Computed values

Q: What does PBEsol ΔSCF on r²SCAN+rVV10 geometries give for a surface Ir atom (bonded to 9 Ir, and to Si of the adsorbate; 0.1 Å above the adsorbate-free surface's top heavy atom) beside reacted SiMe2Cl2 (split into C2H6ClSi (on Ir) and Cl (on Ir)) on pristine iridium (111) substrate (coverage 0.98 per nm²) (remark: its lab check passed, but had no case like this; other products may be lower)?
A: The iridium 4f7/2 electron binding energy below the Fermi level after calibration against a single experimental peak is 60.47 eV and the Ir 4f7/2 chemical shift referenced to the substrate's own Ir 4f7/2 line is -0.34 eV.